Simulation summary

monoclinic zirconium(IV) oxide, Mg_Zr-Mg_Zr associate, most favourable atomic arrangement for each defect charge
functional: r²SCAN
remark: not checked against measurements
lowest principal elastic dipole moment at charge -2 and E_F = E_v (positive sign: defect expands the lattice): -8.6 eV
intermediate principal component of the defect elastic dipole in charge state -2, Fermi energy at the valence-band maximum, positive for a defect that expands the host: -2.9 eV
largest eigenvalue of the defect force-dipole tensor at charge -2, with the Fermi level at the valence band edge (positive when the defect expands the lattice): 7.2 eV

a regular Ga-O bond near the interface of Al2O3 on GaN(0001), 0.1 Å into the amorphous Al2O3 from interface 1, the Ga face, (0001), of GaN against Al2O3, total charge 0, reaction: among the atoms of Ga-O + HF, a step that breaks Ga-O, Al-F, O-H and Al-F and forms Ga-F, O-H, O-Al and O-Al
functional: HISS
remark: one path at one site in one model; a more direct path may be much lower; not checked against measurements
transition-state energy relative to the isolated neutral site and gas-phase HF: 1.14 eV

Si(100)-(2×1), with one H on each dimer atom, reaction Si-H* + Ni(acac)2 → Si-Ni(acac)* + Hacac (ligand exchange on a hydrogen-ended surface), 1.18 nm² cell
functional: transition-state theory on rev-vdW-DF2//r²SCAN+rVV10
remark: not checked against measurements; a structure isn't fully relaxed; crowded by its periodic images; the products lie above the transition state
log10(k/s⁻¹) from the adsorbed state at 100 °C: -0.6
log10(k/s⁻¹) from the adsorbed state at 200 °C: 2.3
log10(k/s⁻¹) from the adsorbed state at 300 °C: 4.1
log10(k/s⁻¹) from the adsorbed state at 400 °C: 5.4

bare W(110), O atom (bonded to C, and to 2 W of the surface) of intact adsorbed CF3COOH, coverage 0.88 per nm²
functional: r²SCAN+rVV10
bonded O–C distance: 1.43 Å
closest O–W contact distance to the surface: 2.13 Å
d_max(O–W) to the surface: 2.18 Å
vertical distance above the highest heavy atom of the adsorbate-free surface: 1.6 Å

SrTiO3 (perovskite, 8 f.u. cell, 3 Ca in place of Sr), 1 SQS cell, unstressed, sp. gr. Pm, a_pc ≤ b_pc ≤ c_pc
functional: r²SCAN+rVV10
remark: this method missed its lab check; the perovskite cell's tilts and polarity may come from its cation order; the cell is polar, so this may be a frozen ferroelectric's response; omits the quantum motion that keeps real SrTiO3 non-polar
proportion of the ionic dielectric response along c arising from the soft phonon: 0.13

rutile GeO2 (P42/mnm), vacancy of Ge, net spin 2 μB at charge 0 and 1 μB at charge -1
functional: HSE06 + one-dimensional multiphonon theory
remark: the same atoms are lower as another defect; other routes probably dominate; such values missed their lab check badly, and real capture can be far faster
direct multiphonon-emission cross section for valence-band hole capture at room temperature, q = -1: 3.6e-20 cm²
direct multiphonon-emission cross section for valence-band hole capture at 150 K, q = -1: 5e-20 cm²
direct multiphonon-emission cross section for valence-band hole capture at 450 K, q = -1: 3.7e-20 cm²
direct multiphonon rate coefficient for hole capture at room temperature into the defect with initial charge q = -1: 3.7e-13 cm³/s
apparent activation energy E_σ for hole capture at charge -1, from the cross-section near 300 K: 0.00 eV

H impurity at the fcc Rh Σ9 (114)[1-10] symmetric tilt GB, 0.82 solute atoms/nm²
functional: RPBE
remark: the same calculation in r2SCAN missed its lab check
lowest segregation energy E_seg,min with respect to the most stable solute site in bulk Rh (negative if bound): -0.18 eV

Ge-O bond breaking by H2O in the water-solvated Ge(OH)3-OGe(OH)3 cluster model of GeO2, 1 extra explicit H2O, pure water with no added etchant, stepwise via adduct
functional: LC-ωPBE-D3(BJ)/SMD//B3LYP-D4
remark: this method missed its lab check; the change with temperature is unreliable
log10 of the Eyring rate constant per bond (s⁻¹) in pure water at 80 °C: 0.6
log10 of the Eyring rate constant per bond (s⁻¹) in pure water at 160 °C: 1.3